Computed values

Q: What does DFT (LDA) give for V2Hf2S7Se (P3m1)?
A: The magnetic moment is 0.2 μB/atom.

Q: What does PBE+U give for K2CoVF8 (Cmme)?
A: The magnetic moment is 0.3 μB/atom.

Q: What does DFT-PBEsol give for anatase-type ZrO2 (I41/amd) (-1% uniaxial strain along [001])?
A: The energy relative to the unstrained cell is 0.637 meV/atom and the uniaxial stress, positive in tension is -1.276 GPa.

Q: What does r²SCAN+rVV10 give for Sn2Ge2SSe3 (Pm) (at a pressure of 3 GPa)?
A: The volume is 23 Å³/atom.